NaNiF3 (sodium nickel trifluoride) (Cmcm) by r2SCAN → largest site-resolved magnetic moment 1.71 μB, magnetisation μ0M 0.00 T, magnetic energy difference ΔE = E_other − EFM (lowest-energy other order) -12 meV per magnetic atom [measured: NaNiF3 (perovskite, Pnma): ordered moment 2.2 μB (for Ni, neutron diffraction); NaNiF3 (phase not stated): saturation moment per atom 0.0118 μB (in a saturating field, 77 K, weak ferromagnetic moment of canted antiferromagnet)]
Ga2BaSb2 (Pnma) by HSE06+D3 → calculated E_gap 0.0 eV [measured: Ga2BaSb2 (orthorhombic, Pnma): band gap 0.35 eV (approximate)]
Li2CaSnGeTe3Se (R3m) by HSEsol → calculated E_gap 1.2 eV
Rb4Zn6Ga4SiBi12 (I-43m) by r2SCAN → net magnetic moment μ 0.0 Bohr magnetons per atom
AgAuSb2Te2 (Cc), (111) surface by r2SCAN+rVV10 → surface energy σ 0.5 J/m²
ZnAl4As4Se (R3m) by r2SCAN → mean atomic volume 23 Å³ per atom
gamma-gallium monoselenide by HSE06+D3 → ΔEf -0.7 eV/atom [measured: GaSe (phase not stated): formation enthalpy -146.4 kJ/mol (298 K)]
AlMgSiP3 (Cc) by G0W0 from r2SCAN → calculated Eg^dir (G0W0+SOC) 2.47 eV, calculated minimum direct gap minus fundamental gap from G0W0 with spin-orbit coupling 0.14 eV
zinc-blende ruthenium monocarbide by QSGW → calculated E_gap 1.0 eV
InPt2Fe6LaSb24 (R-3) by r2SCAN → calculated E_gap 0.5 eV
CdSc2O4 (Fd-3m) by r2SCAN → ρ_calc 4.86 g/cc, formation energy with respect to competing phases 2 meV/atom, E_coh 6.04 eV/atom
RbHf6C2N4F21 (Cm) by r2SCANh → calculated E_gap 4.9 eV